Computed values

crystal & system & functional & remark & interlayer binding energy (in AbC AbC stacking) [meV/Å²] & sliding barrier (out of AbC AbC stacking) [meV per unit cell] & sliding barrier per area (out of AbC AbC stacking) [meV/Å²] & sliding barrier (out of AbC BcA stacking) [meV per unit cell] & peak interlayer shear stress (out of AbC AbC stacking) [MPa] \\
\hline
parallel bilayer of ZrSe2 sliding from AbC AbC to AbC BcA stacking & stacking notation starts at the bottom, capitals mark anions & rev-vdW-DF2 & not checked against measurements; sensitive to the choice of valence shells & 20.78 & 41.58 & 3.381 & 1.81 & 575 \\